At the one-shot HSE06 on r2SCAN+rVV10 orbitals and geometries level, a T-phase (P42/nmc) HfO2 (112) film with 8 layers of metal ions and vacuum on both sides (indexed on a 3.6 × 3.6 × 5.2 Å cell, with 2 × (O replaced by 2 F) on each face per 36 Å² cell) (remark: not checked against measurements; it may have no barrier to the lower form; only metastable; the k-mesh can miss a band edge) shows an ionization potential (IP) at the face with the higher vacuum level of 10.36 eV, an IP (surface with the lower vacuum level) of 10.33 eV, an electron affinity E_ea of the termination with the higher vacuum energy of 3.66 eV, an E_vac − E_CBM on the side where the vacuum level is lower of 3.63 eV and a calculated E_g (counting any surface states) of 6.7 eV.